crystal  case  theory  remark  enthalpy relative to AbA BcB stacking [meV per unit cell]  interlayer gap Δz between the interfacial atomic planes [Å]
bilayer of WSSe (S-W-Se from the bottom) on WSSe (Se-W-S from the bottom) midway between AbA BcB and AbA CaC stacking  compressive normal stress of 4 GPa across the layers, letters run bottom to top, capital letters denote anions  optB86b-vdW  not checked against measurements; sensitive to the choice of valence shells  39.32  2.798